{"compound": "periclase (magnesium oxide)", "system": "interstitial arsenic atom (As_i), net charge -1 per defect, number density 1 x 10^20/cm^3, scattering by free charge carriers excluded", "method": "PBEsol (partly with r2SCAN force constants) + T-matrix and Boltzmann transport", "remark": "the same calculation in r2SCAN missed its lab check on dopants that give free carriers; the defect's scattering is probably a little low", "lattice contribution to the thermal conductivity at 200 K [W/m·K]": 36.2, "lattice contribution to the thermal conductivity at 400 K [W/m·K]": 23.5, "lattice contribution to the thermal conductivity at 600 K [W/m·K]": 16.9}